With MACE-MPA-0+D3(BJ) (machine-learned potential), we obtain for tetragonal TiSnPb₂O₆ [P4mm, #99] a lowest optical phonon frequency at Γ (imaginary shown as negative) of 22.27 cm-1.
With PBE+D3(BJ), we obtain for trigonal ordered In₀.₇₅Ga₀.₂₅Se₀.₇₅S₀.₂₅ [P3m1, #156] (-0.8% equibiaxial strain in (0001)) a lowest optical phonon frequency at Γ (imaginary shown as negative) of 21.16 cm-1.
Calculations on In5Al3P8 [R3m] (R3m order with 25% unlike pairs) with SevenNet-0 (machine-learned potential) yield a lowest optical phonon frequency at Γ (imaginary shown as negative) of 29.58 cm-1.
Calculations on trigonal ordered AlTe₀.₂₅Se₀.₅S₀.₂₅ [P3m1, #156] with MACE-MPA-0+D3(BJ) (machine-learned potential) yield a lowest optical phonon frequency at Γ (imaginary shown as negative) of 20.67 cm-1.
With PBE, we obtain for trigonal ordered Cd₀.₅Zn₀.₅Se₀.₅Te₀.₅ [P3m1, #156] a lowest optical phonon frequency at Γ (imaginary shown as negative) of 35.36 cm-1.
With PBE, we obtain for hexagonal RhRu₃ [P6̄m2, #187] (-1% equibiaxial strain in (0001)) a lowest optical phonon frequency at Γ (imaginary shown as negative) of 122.4 cm-1.
Calculations on tetragonal RuTiPb₂O₆ [P4/mmm, #123] with SevenNet-0 (machine-learned potential) yield a lowest optical phonon frequency at Γ (imaginary shown as negative) of -112.9 cm-1.
Calculations on rhombohedral Al₂GaYO₆ [R32, #155] with PBEsol yield a lowest optical phonon frequency at Γ (imaginary shown as negative) of -170.7 cm-1 and an average high-frequency dielectric constant of 4.313.